Simulation summary

Task: estimate the Tersoff (force field) result for ordered Ge0.4375Si0.5625 (space group Pm) (ε_biax = +2.4% in the (010) plane, all other strains zero).
Answer: energy relative to the unstrained cell 15.55 meV/atom and mean in-plane stress, positive in tension 4.662 GPa

Q: What does DFT (PBEsol) give for Hf2SnSiO8 (space group I-4m2) (+1% biaxial strain in the (001) plane)?
A: The energy relative to the unstrained cell is 2.471 meV/atom and the mean in-plane stress, positive in tension is 3.396 GPa.